DFT results

Q: What does WC give for rhombohedral Co3Cu3Pt in R3m (remark: doubtful: it includes the strain energy of another functional's geometry)?
A: The heat of formation is 0.15 eV/atom.